[PET-MAD-S 1.6 (machine-learned potential)] PtSbSe (Pmn21): volume = 22.7 Å³ per atom
[HSE06 hybrid DFT] Ga2HfPd3 (P-3m1, trigonal), neutral Pd vacancy (V_Pd) (next to 7 Ga, 1 Hf and 6 Pd), 36-site supercell, all Δμ = 0 relative to the elemental phases (remark: doubtful: it includes the strain energy of another functional's geometry): formation energy = 1.65 eV
[r2SCAN meta-GGA] SnSe (tin selenide) (I4/mmm, tetragonal), (110) facet, film 9.1 angstroms in thickness: mean distance to the nearest neighbour = 2.686 Å, distance between the film's outermost nuclei = 5.829 Å, shortest distance between two atoms = 2.625 Å
[r2SCAN meta-GGA] Pt5Pu (F-43m, cubic), Au atom occupying a Pt lattice site (Au_Pt) (6-fold site), 1 of 20 replaced (remark: not the ground state): substitution energy = -0.58 eV
[r2SCAN meta-GGA] orthorhombic tungsten diphosphide, Li atom occupying a W lattice site (Li_W), 25% Li substitution: lattice constant a = 3.147 Å, lattice constant b = 11.36 Å, lattice constant c = 5.078 Å, mean distance from the doped site to its 7 nearest neighbours = 2.590 Å, change in volume per atom = 2.312 %
[DFT (PBEsol)] Hf2IrMn (Fm-3m, cubic), neutral Mn vacancy (V_Mn), 32-site supercell, all Δμ = 0 relative to the elemental phases: formation energy = 0.60 eV
[BLYP] LaPd6Bi (P4/mmm), Sn substituting for Bi, 1 in 4 (remark: doubtful: it includes the strain energy of another functional's geometry): substitution energy = -0.91 eV
[r²SCAN+D3(BJ)-ATM] Na4LiI5 (Immm), neutral I vacancy (site 3 of 3), 50-atom cell: net spin moment of the cell = 1 μB, largest spin moment on one atom = 0.033 μB
[r²SCAN+D3(BJ)] AgCuY3Zn (I4/mmm, tetragonal): density of states within about 0.4 eV of the Fermi level = 0.696 states/eV per atom
[PBEsol+SOC] CsMgBr3 (cesium magnesium bromide) (P63/mmc, hexagonal), neutral Mg vacancy (V_Mg), cell size N_atoms = 30 (remark: doubtful: the moment doesn't fit the electron count, so bands are partly filled on this k-mesh): net spin moment of the cell = 1.591 μB, largest spin moment on one atom = 0.141 μB, largest orbital moment on one atom, in size = 0.073 μB
[optB88-vdW] RhTaZr2 (P4/mmm, tetragonal): density of states within about 0.4 eV of the Fermi level = 0.921 states/eV per atom
[r2SCAN meta-GGA] RhCo4 (I4/mmm), (001) surface, 8.7 Å film: surface energy = 2.44 J/m²
[DFT (PBEsol)] Ag3AsO3 (R3c, rhombohedral): formation energy = -0.52 eV per atom
[OFR2] PtPdNi4 (F-43m), neutral H interstitial, 24-atom cell, from the pure elements (remark: doubtful: it includes the strain energy of another functional's geometry): formation energy = 0.13 eV
[HSE06 hybrid DFT] Cu2La2O5 (P42/m, tetragonal), Zr atom occupying a La lattice site (Zr_La), 1 of 8 replaced (remark: doubtful: the cells may differ in a second way, such as a distortion that only some of them made, so their differences needn't come from the stated change): substitution energy = -0.64 eV
[WC] CdHg2ZnS4 (P3m1): calculated gap between filled and empty levels = 0.021 eV
[DFT (PBEsol)] AlCu2FeO4 (P-3m1, trigonal), (10-10) facet, film 9.8 angstroms in thickness (remark: doubtful: the run may have ended in a false, metastable or unconverged electronic or spin state): density of states within about 0.2 eV of the Fermi level = 0.228 states/eV per atom, spin polarisation near the Fermi level = -87.58 %, largest spin moment on one atom = 2.460 μB
[HSEsol] Al4As6GaIn (P3m1, trigonal), P atom occupying an As lattice site (P_As) (site 1 of 6), 1 of 24 replaced: calculated widest gap near the Fermi level = 1.298 eV, calculated gap between filled and empty levels = 1.298 eV
[SevenNet-l3i5 (machine-learned potential)] B2IrNi3 (C2/m, monoclinic), (110) facet, film 10.1 angstroms in thickness: surface energy = 2.39 J/m²
[DFT (PBEsol)] Ba2CoGa4Ni (P-1, triclinic): formation energy = -0.39 eV per atom
[rMS-RPBEl] ThBrCl (P21/m), Se substituting for Br, 1 in 8: density of states within about 0.4 eV of the Fermi level = 0.463 states/eV per atom
[MACE-MPA-0 (machine-learned potential)] CaGa4O7 (C2/c), Pb substituting for Ga (site 2 of 2), 1 in 8: substitution energy = 3.38 eV
[r²SCAN-L] Ag2SbSn (P21/m, monoclinic), neutral Sn antisite on the Ag site (Sn_Ag) (site 2 of 2), 32-site supercell, all Δμ = 0 relative to the elemental phases (remark: doubtful: it includes the strain energy of another functional's geometry): formation energy = 0.38 eV
[DFT-LDA] Sn3Ge5Se5Te3 (Pm): calculated widest gap near the Fermi level = 0.491 eV, calculated gap between filled and empty levels = 0.491 eV